Q: What does PBE+U give for Ca2InMnO5 [No. 46]?
A: The formation energy is -2.57 eV atom⁻¹.

Q: What does PBEsol give for a free-standing 2D crystal of Pt2Se6V (remark: doubtful: it includes the strain energy of another functional's geometry)?
A: The formation energy is -0.37 eV atom⁻¹.

Q: What does PBE give for Hf2KLaO6 [No. 25]?
A: The formation energy is -3.23 eV atom⁻¹.

Q: What does PBE give for CHf4N4V [No. 160]?
A: The formation energy is -1.44 eV atom⁻¹.

Q: What does PBE give for BaHfNbO6Sr [No. 129]?
A: The formation energy is -3.10 eV atom⁻¹.

Task: estimate the PBEsol result for PbSe5Zn4 [No. 160].
Answer: formation energy -0.55 eV atom⁻¹

Task: estimate the RPBE result for Mn2NiPt [No. 123] (remark: not the ground state; doubtful: it relaxed to a cell whose proportions differ from the given one's by over 8%).
Answer: formation energy -0.31 eV atom⁻¹

Q: What does PBEsol give for ClHg3O4P [No. 198]?
A: The formation energy is -1.19 eV atom⁻¹.

Q: What does TPSS give for Ba2SrTi3O9 [Amm2] (remark: doubtful: it includes the strain energy of another functional's geometry)?
A: The formation energy is -3.21 eV atom⁻¹.

Task: estimate the PET-OMat-S (machine-learned potential) result for CuGa8Lu2 [No. 123].
Answer: formation energy -0.37 eV atom⁻¹

Q: What does SevenNet-l3i5 (machine-learned potential) give for SiTiZr2 [No. 166] (remark: not the ground state)?
A: The formation energy is -0.29 eV atom⁻¹.

Q: What does PBE give for CsO6Ti2Y [No. 123]?
A: The formation energy is -2.85 eV atom⁻¹.